Simulation summary

## one Na adatom on free-standing monolayer h-BN with a four-atom hole (one N and its three neighbours) whose 6 rim atoms each carry one H
rev-vdW-DF2 on r²SCAN+rVV10 geometries results
remark: the same calculation in r2SCAN+rVV10 missed its lab check
binding energy (at its deepest site, against the free atom, positive if bound): 0.20 eV
energy relative to the free atom (at the transition state for passing through): 1.04 eV
energy relative to an adatom on the pristine sheet (at its deepest site): -0.05 eV
energy relative to an adatom on the pristine sheet (at the transition state for passing through): 1.19 eV

## single Si atom interacting with a free-standing graphene sheet with one C vacancy
HSE06-D3(BJ) on r²SCAN+rVV10 geometries results
remark: barely checked against measurements
binding energy (at its deepest site, against the free atom, positive if bound): 8.96 eV

## one Ir atom on freestanding graphene with a single C vacancy surrounded by 3 substitutional N atoms in place of its rim atoms
RPBE on r²SCAN+rVV10 geometries results
remark: the same calculation in r2SCAN+rVV10 missed its lab check
binding energy (at its deepest site, against the free atom, positive if bound): 3.21 eV
energy relative to the free atom (at the transition state for passing through): -0.97 eV
energy relative to an adatom on the pristine sheet (at its deepest site): -2.56 eV
energy relative to an adatom on the pristine sheet (at the transition state for passing through): -0.32 eV

## Ti (single atom) / free-standing 1L h-BN with one V_B
r²SCAN+rVV10 results
remark: this method missed its lab check
binding energy (at its deepest site, against the free atom, positive if bound): 11.43 eV
energy relative to the free atom (at the transition state for passing through): -10.15 eV
energy relative to bulk Ti (at its deepest site): -6.56 eV
energy relative to bulk Ti (at the transition state for passing through): -5.28 eV
energy relative to an adatom on the pristine sheet (at its deepest site): -10.60 eV
energy relative to an adatom on the pristine sheet (at the transition state for passing through): -9.32 eV